DFT results

1. Ba4B2ON4 (Cmce, No. 64), K(Ba), site 8f at 0 0.19 0.31: r2SCAN with HSE06 band edges (remark: further charges may be stable) unpaired electron number in the q = 0 state 1, unpaired electron number in the q = -1 state 0.00
2. sulvanite-type copper vanadium telluride, F(Te): r2SCAN+rVV10 with HSE06 band edges unpaired electron number in the q = +1 state 0.00, unpaired electron number in the q = 0 state 1, unpaired electron number in the q = -1 state 2
3. Bi2GeO5 (Cmc21), Bi on Ge's site: r2SCAN with HSE06 band edges unpaired electron number in the q = +1 state 0.00, unpaired electron number in the q = 0 state 1, unpaired electron number in the q = -1 state 0.00
4. Bi(HSeO3)(SeO3) (Cc, No. 9), Pb(Bi): r2SCAN+rVV10 with HSE06 band edges unpaired electron number in the q = +1 state 0.00, unpaired electron number in the q = 0 state 1, unpaired electron number in the q = -1 state 0.00